Computed values

GGA-PBE gives Zr3Mo3As2P (P-62m) a formation energy from the elements of -0.9 eV/atom. HSE06 hybrid DFT gives HgPtSeS (Cm) a formation energy from the elements of -0.4 eV/atom. r2SCAN meta-GGA predicts that HgIn (P-6m2) has a formation energy from the elements of 0.0 eV/atom. r2SCAN+rVV10 predicts that La2Os2I (P-6m2) has a formation energy from the elements of -0.7 eV/atom. r2SCAN+rVV10 gives Y2RuI2 (P21/m) (no spin) a formation energy from the elements of -0.9 eV/atom. r2SCAN meta-GGA predicts that Cd5(BO3)3Cl (Cm) has a formation energy from the elements of -1.9 eV/atom. r2SCAN+rVV10 gives CsAgICl (Cmc2_1) a formation energy from the elements of -1.3 eV/atom. r2SCAN meta-GGA gives KDyTi2O6 (Pmc2_1) a formation energy from the elements of -3.3 eV/atom.